Al2 Ga1 P2 Sb1 [Imm2, orthorhombic] was studied in PET-OMAD-S (machine-learned potential), where its elastic Debye temperature θ_D equals 358.7 K.

Cd1 Pb2 Se2 Te1 [P3m1, trigonal] was studied in BEEF-vdW, where its elastic Debye temperature θ_D equals 157.4 K.

Within PET-OMat-S (machine-learned potential), Fe2Zn2OS3 [C222] is found to have an elastic Debye temperature θ_D of 234.8 K.

Within PBEsol, Al2 C1 Te1 [P4̄m2, tetragonal] is found to have an elastic Debye temperature θ_D of 388.7 K.